Calculated properties

Al5RuTaTi (No. 123) / r2SCAN meta-GGA / density of states within about 0.4 eV of the Fermi energy: 0.602 states/eV per atom
MgPd6Zn5 (No. 65) / HSE06 hybrid DFT / calculated band gap: 0.0 eV
VNi2Al (Fm-3m) / DFT (PBEsol) / E_form: -0.4 eV atom⁻¹
SnHgSe2 (R3m), sheet, 1 layer / HSE06+D3(BJ) (remark: doubtful) / conduction band minimum below the vacuum level: 4.3 eV